Computed values

the second intermediate in the aqueous cleavage of the Si-O bond of Si(OH)3-OPO(OH)2 (a cluster model of phosphosilicate glass) by acid hydrolysis with H3O⁺ (3 further explicit waters, etchant at 1 mol/L, associative path; at this point: adduct) was studied in ωB97M-V/SMD//B3LYP-D4, where its Si-O Wiberg bond order (bond to the leaving group) equals 0.47, its intrinsic atomic orbital charge on the central Si equals 1.89 e and its intrinsic atomic orbital charge on the leaving O equals -0.98 e.
Within transition-state theory on ωB97M-V//r²SCAN+rVV10 with a CCSD(T) cluster correction, the etch step (*Si)2(*SiH)SiH + HCl(g) → (*Si)2(*SiH)SiCl + H2(g) (HCl replacing H) on Si(100)-(2×1), with one H on each dimer atom (1.18 nm² cell) (remark: r2SCAN+rVV10 missed its lab check on barriers) is found to have a log10 of the rate of crossing the barrier in s⁻¹ (from the gas at 1 Torr, per free site, 25 °C) of -18.6, a log10 of the rate of crossing the barrier in s⁻¹ (from the gas at 1 Torr, per free site, 250 °C) of -9.1, a log10 of the rate of crossing the barrier in s⁻¹ (from the gas at 1 Torr, per free site, 600 °C) of -4.0, a log10 of the rate constant of crossing the barrier in s⁻¹ (from the adsorbed state, 25 °C) of -12.2 and a log10 of the rate constant of crossing the barrier in s⁻¹ (from the adsorbed state, 250 °C) of -1.7.
the gas-phase reaction Si(CH3)3(OCH3) + SiH3OH → Si(CH3)3(OSiH3) + CH3OH (second reactant: a molecular model of a lone silanol, in its smallest model; surface modeled: silica) was studied in transition-state theory with Eckart tunneling on ωB97M-V//ωB97X-D3(BJ) (remark: not checked against measurements), where its log10 of the reaction probability per collision (100 °C, high-pressure limit) equals -20.6, its log10 of the reaction probability per collision (200 °C, high-pressure limit) equals -17.6, its log10 of the reaction probability per collision (300 °C, high-pressure limit) equals -15.6 and its log10 of the reaction probability per collision (400 °C, high-pressure limit) equals -14.2.
Within RPBE, W at the (11-24)[1-100] symmetric tilt grain boundary in hcp Ru (1.55 solute atoms per nm²) (remark: the same calculation in r2SCAN missed its lab check) is found to have a segregation energy from its most stable site in bulk Ru (negative if bound) (most stable site) of -0.08 eV.
Cu on Al's site in In3AlAs4 (P-43m) (an ordered alloy) was studied in hybrid DFT (HSE06), where its distance from the Cu atom to its nearest neighbour, As (charge 0) equals 2.38 Å, its displacement of the Cu atom from the lattice site (charge 0) equals 0.07 Å, its distance from the Cu atom to its nearest neighbour, As (charge -1) equals 2.39 Å, its displacement of the Cu atom from the lattice site (charge -1) equals 0.02 Å, its distance from the Cu atom to its nearest neighbour, As (charge -2) equals 2.39 Å and its displacement of the Cu atom from the lattice site (charge -2) equals 0.02 Å.
Within r²SCAN-D4//PBE0-D3(BJ), the gas-phase reaction InH2Br → InH2 + Br (remark: not checked against measurements) is found to have a bond dissociation enthalpy at 298 K of 357.6 kJ/mol.
Within LAK, tetragonal Ag2Si2Sr (I4/mmm) (remark: not checked against measurements) is found to have a Fermi surface area summed over both spins of 19.8 Å⁻², a mean Fermi velocity of 8.94 ×10⁵ m/s and a density of states at the Fermi level of 0.280 states/(eV atom).
Within hybrid DFT (HSE06), Pt_i in low quartz (O2Si) is found to have a distance from the Pt atom to its nearest neighbour, O (charge +2) of 2.01 Å, a distance from the Pt atom to its nearest neighbour, O (charge +1) of 2.05 Å, a distance from the Pt atom to its nearest neighbour, O (charge 0) of 1.99 Å and a distance from the Pt atom to its nearest neighbour, Si (charge -2) of 2.27 Å.